At the HISS level, the (100) intermetallic Ti$_5$In$_2$Bi surface [I4/mmm] (8.4 Å film) shows a calculated band gap of 0.00 eV. According to r2SCAN, the (010) intermetallic NbCo$_6$Al$_5$ surface [Cmmm] (12.2 Å film) (remark: doubtful: it includes the strain energy of another functional's geometry) has a surface energy of 2.18 J/m². At the LDA level, D019 MoCo$_3$ [P6$_3$/mmc] shows a density of states within about 0.4 eV of the Fermi level of 0.961 states/eV per atom and a largest spin moment on one atom of 0.000 μB. According to r2SCAN, the (10$\bar{1}$0) face of Sc$_2$Fe$_3$Si (scandium iron silicide) [P6$_3$/mmc] (12.7 Å film) has a density of states within about 0.2 eV of the Fermi level of 0.727 states/eV per atom, a spin polarisation near the Fermi level of -29.14 % and a largest spin moment on one atom of 2.862 μB.